Experiment gives unstrained CrPt3 (Cu3Au type, Pm-3m) a saturation moment per atom of 0.545 μB (0 K, ordered state). Within WC, L12 CrPt3 (biaxial ε∥ = -1.5%, (110) plane) is found to have a magnetic moment of 0.67 Bohr magnetons per atom.
FeNiPt2 intermetallic (P-1, #2) was studied in DFT (r2SCAN), where its magnetic moment equals 1.21 Bohr magnetons per atom.
Within hybrid DFT (HSE06), ordered VPdGe0.5Si0.5 (Pmc2_1, #26) is found to have a magnetic moment of 0.78 Bohr magnetons per atom.
Within rev-vdW-DF2+SOC, the chromium manganese selenide Cr3MnSe8 (R-3m, #166) is found to have a magnetic moment of 0.80 Bohr magnetons per atom.
Experimentally, unstrained Mn3Ge (D0_22, I4/mmm) has a saturation moment per atom of 0.23 μB (298 K, composition Mn3.4Ge). Within DFT (r2SCAN), Mn3Ge (P63/mmc) (+2.4% uniaxial strain along [1-100]) is found to have a magnetic moment of 1.42 Bohr magnetons per atom.
Within DFT (PBEsol), CoSnO3 (R-3) (-2% uniaxial strain along [0001]) is found to have a magnetic moment of 0.60 Bohr magnetons per atom.
Fe3Ni5 intermetallic (P4/mmm, #123) was studied in optB88-vdW+SOC, where its magnetic moment equals 1.32 Bohr magnetons per atom.
Within HISS, the tin rhenium sulfide SnReS4 (C2/m, #12) (external pressure of 4 GPa) is found to have a magnetic moment of 0.47 Bohr magnetons per atom.
MoTe2F (R-3m, #166) (constrained to the CrTe2F lattice) was studied in DFT (r2SCAN), where its magnetic moment equals 0.52 Bohr magnetons per atom.
NiGaSi2O6 (R3) (R3 order with 46% unlike pairs) was studied in DFT (r2SCAN), where its magnetic moment equals 0.11 Bohr magnetons per atom.
Zr2CrWTa4C8 (P-1, #2) (biaxial ε∥ = -1.5%, (001) plane) was studied in OFR2, where its magnetic moment equals 0.12 Bohr magnetons per atom.
Within N12, Y2FeCo3 intermetallic (R-3m, #166) is found to have a magnetic moment of 0.64 Bohr magnetons per atom.